Within r2SCAN+rVV10, isolated Pt(ads) on biaxially strained Ir(111) (ε = −1.5%, compressive) (remark: not checked against measurements) is found to have a minimum activation energy for surface diffusion by hopping of 0.289 eV.

C on 1L 1T-ZrS<sub>2</sub> (one adsorbed atom) was studied in r2SCAN+rVV10 in VASP (remark: this method missed its lab check on barriers; the adatom is metastable, as it's lower once it enters or rearranges the surface; it may sink or react before it hops; a lower route may have been missed), where its minimum activation energy for surface diffusion by hopping equals 1.381 eV.

Within RPBE, a single W adatom on Ru(0001) with Ir in a quarter of its top layer (remark: not checked against measurements; the added element's arrangement is assumed) is found to have a minimum activation energy for surface diffusion by hopping of 0.686 eV.

Within r2SCAN+rVV10, a single Ti adatom on Fe(100) (remark: this method missed its lab check on barriers; functionals disagree on its spin) is found to have a minimum activation energy for surface diffusion by hopping of 0.490 eV and an activation barrier for atomic exchange between the adatom and the surface layer of 1.053 eV.

a single Pd adatom on the Cu(110) surface was studied in r2SCAN+rVV10 (remark: this method missed its lab check on barriers), where its minimum activation energy for surface diffusion by hopping equals 0.379 eV, its surface migration energy by the hopping mechanism, second easiest direction equals 1.656 eV and its activation barrier for atomic exchange between the adatom and the surface layer equals 0.403 eV.

a single Pt adatom on 3% biaxially tensile-strained Ti(0001) was studied in r2SCAN+rVV10 (remark: not checked against measurements), where its minimum activation energy for surface diffusion by hopping equals 0.196 eV.

a single In adatom on Au(100) was studied in DFT-PBEsol (remark: the same calculation in r2SCAN+rVV10 missed its lab check on barriers), where its minimum activation energy for surface diffusion by hopping equals 0.461 eV and its activation barrier for atomic exchange between the adatom and the surface layer equals 0.345 eV.

a single Rh adatom on the Mg(0001) surface was studied in DFT-PBEsol (remark: the same calculation in r2SCAN+rVV10 missed its lab check on barriers), where its minimum activation energy for surface diffusion by hopping equals 0.189 eV.

Within r2SCAN+rVV10, a single O adatom on monolayer MoTe2 (remark: this method missed its lab check on barriers) is found to have a minimum activation energy for surface diffusion by hopping of 0.954 eV.

Within r2SCAN+rVV10, Al on 1L 1T-HfSe<sub>2</sub> (one adsorbed atom) (remark: this method missed its lab check on barriers; may depend on the cell and k-mesh) is found to have a minimum activation energy for surface diffusion by hopping of 0.174 eV.

Within r2SCAN+rVV10, a lone Pt adatom on Pt(111) precovered with 0.25 ML of S (remark: not checked against measurements; the program warned about an electronic state; the added element's arrangement is assumed) is found to have a minimum activation energy for surface diffusion by hopping of 0.462 eV.

a single Ir adatom on monolayer MoSe2 was studied in rev-vdW-DF2 (remark: the same calculation in r2SCAN+rVV10 missed its lab check on barriers), where its minimum activation energy for surface diffusion by hopping equals 1.121 eV.